## diamond cubic Si (space group Fd-3m), Pt on Si's site next to interstitial F, charge 0, spin 1/2, about Cs symmetry, nucleus: Pt with 4 Si at 2.25 to 2.35 Å, part of the defect and with the most spin
PBEsol on HSE06 geometries results
remark: transition-metal guests' couplings missed their lab check; not a gapped ground state in this method; sensitive to the k-mesh; much of the isotropic part may be the PAW potential's error; the orbital term is left out, and may be large
A_iso(¹⁹⁵Pt): -117 MHz